r²SCAN+rVV10 run on otherwise clean Si(001)-2×1, strained by −3.0% in its plane, reaction SiH2Cl* → SiHCl* + H* (decomposition of an adsorbed fragment; the group's H moves to a surface Si atom that is two bonds from its site, and its Si atom bonds to a surface Si atom that is two bonds from its site) at the two atoms of one dimer (Si-SiH2Cl and Si-Cl), 2.22 nm² cell (remark: not checked against measurements; a state with two lone dangling bonds may have a lower, spin-polarized form) finished: reaction energy = -0.77 eV
rev-vdW-DF2//r²SCAN+rVV10 run on methylated amorphous SiO2 as a model for SiOCH, with 2.8 Si–CH3 nm⁻² and 1.4 OH nm⁻², reaction O-H* + RuCpEt(CO)2 → O-Ru(C5H5)(CO)2* + C2H6 (RuCpEt(CO)2 = dicarbonyl(cyclopentadienyl)(ethyl)ruthenium), 1.45 nm² of surface per supercell (remark: not checked against measurements; one patch of a glass that a learned potential made; the slab may have a lower form) finished: reaction energy (from the separated reactants to the adsorbed products) = -0.77 eV, reaction energy (from the separated reactants to the separated products) = -0.46 eV, desorption energy of the gaseous product = 0.31 eV
optB88-vdW//rev-vdW-DF2 run on the reaction MoCp2* → Mo(cyclo[CCHCHCHCH])(Cp)* + H* on Mo(111) (remark: this method puts whole depositions too far uphill) finished: reaction energy (each species adsorbed separately) = -0.19 eV
rev-vdW-DF2 run on reaction Rh(acac)(cod)* → Rh(acac)* + cod* on Rh(211), acac: acetylacetonate, cod: 1,5-cyclooctadiene (remark: this method puts whole depositions too far uphill) finished: reaction energy (each species adsorbed separately) = -1.15 eV
rev-vdW-DF2 run on the reaction Ni(PF3)4* → Ni(PF3)3* + PF3* on Al/Ni-terminated NiAl(110) precovered with 4.9 Al(CH3) per nm², 1.64 nm² cell (remark: this method puts whole depositions too far uphill) finished: reaction energy (each species adsorbed separately) = -1.03 eV
rev-vdW-DF2 run on the reaction AlH3(N(CH3)3)* → AlH3* + N(CH3)3* on Ir(111) (remark: this method puts whole depositions too far uphill; a bond is so stretched that an adsorbate may be little more than its pieces) finished: reaction energy (each species adsorbed separately) = 0.21 eV
RPBE//r²SCAN+rVV10 run on otherwise clean Si(001)-2×1, reaction SiH2* → SiH* + H* (decomposition of an adsorbed fragment; the group's H moves to a surface Si atom that is two bonds from its site) bridging the two atoms of one dimer (Ge and Ge), 2.36 nm² cell (remark: not checked against measurements; the path was followed in a higher electronic state) finished: reaction energy = 0.08 eV
rev-vdW-DF2 run on dissociation of adsorbed AlHI into adsorbed AlI and H on the Al/Ir-terminated IrAl(110) surface (remark: this method puts whole depositions too far uphill; a bond is so stretched that an adsorbate may be little more than its pieces) finished: reaction energy (each species adsorbed separately) = -0.14 eV
r²SCAN+rVV10 run on bare TiN(100), reaction Ru(tmm)(CO)3 → Ru(tmm)(CO)2* + CO* (Ru(tmm)(CO)3 = tricarbonyl(trimethylenemethane)ruthenium) at a full inhibitor layer of 1,2,4-triazole (bound by triazole → C2H2N3* + ½ H2; 5.6 per nm²), less one molecule per cell,, 1.78 nm² cell (remark: not checked against measurements; its electronic state is in doubt) finished: reaction energy (from the separated reactants to the adsorbed products) = -0.39 eV
RPBE//rev-vdW-DF2 run on the reaction Si2* → 2 Si* on Si-terminated C54-TiSi2(111) (remark: not checked against measurements; the surface itself rearranges) finished: reaction energy (each species adsorbed separately) = 0.35 eV
RPBE//rev-vdW-DF2 run on the reaction Si2H6* → SiH3SiH2* + H* on Ru(0001) precovered with 11.8 O per nm², 1.02 nm² cell (remark: not checked against measurements; it may split as it lands) finished: reaction energy (each species adsorbed separately) = -0.43 eV
RPBE//rev-vdW-DF2 run on the reaction SiBr3* → SiBr2* + Br* on Si-terminated NbSi2(10-12) (remark: not checked against measurements) finished: reaction energy (each species adsorbed separately) = -0.36 eV
r²SCAN+rVV10 run on bare W(110) surface, reaction Ru(tmm)(CO)3 → C7H5O3Ru* + H* (by C-H scission; Ru(tmm)(CO)3 = tricarbonyl(trimethylenemethane)ruthenium) at a full inhibitor layer of butanethiol (bound by BuSH → C4H9* + S* + ½ H2; 2.7 per nm²), less one molecule per cell,, 1.48 nm² of surface per supercell (remark: not checked against measurements; no path to this product was searched; other bonds change too; the inhibitors move aside, over an unknown barrier) finished: reaction energy (from the separated reactants to the adsorbed products) = -4.20 eV
rev-vdW-DF2 run on dissociation step *CH3NC(CH3)(O)O → *CH3C(O)O + *CH3N on the (111) facet of Cu (remark: not checked against measurements) finished: reaction energy (each species adsorbed separately) = -1.25 eV
rev-vdW-DF2 run on reaction Sc(Me-amd)3* → Sc(Me-amd)2* + Me-amd* on Al/Sc-terminated Al3Sc(111), Me-amd: N,N'-dimethylacetamidinate (remark: this method puts whole depositions too far uphill) finished: reaction energy (each species adsorbed separately) = -0.33 eV
RPBE//rev-vdW-DF2 run on the reaction (Cp)* → cyclo[CCHCHCHCH]* + H* on Ru/Si-terminated CsCl-type RuSi(110) (remark: not checked against measurements) finished: reaction energy (each species adsorbed separately) = 0.35 eV